First-principles data

When cubic H2SiO2 [Im-3] is calculated with G0W0 with the Bethe-Salpeter equation (from r2SCAN), the computed G0W0+BSE optical gap is 9.04 eV, the G0W0-BSE energy of the first direct exciton is 9.04 eV and the computed exciton binding energy included in the optical gap is 1.72 eV.
When trigonal Ga5Al(BO3)6 [P-3] is calculated with G0W0 with the Bethe-Salpeter equation (from r2SCAN), the computed G0W0+BSE optical gap is 6.93 eV and the computed exciton binding energy included in the optical gap is 0.55 eV.
We ran G0W0 with the Bethe-Salpeter equation (from r2SCAN) on monoclinic Rb2Li2SnO4 [C2/m] (remark: estimated for the indirect exciton, with the direct one at 4.76 eV) and found that its computed G0W0+BSE optical gap is 4.47 eV.
When rhombohedral magnesium fluorosilicate (MgSiF6) [R-3] is calculated with G0W0 with the Bethe-Salpeter equation (from r2SCAN), the computed G0W0+BSE optical gap is 11.86 eV, the G0W0-BSE energy of the first direct exciton is 11.86 eV and the computed exciton binding energy included in the optical gap is 1.84 eV.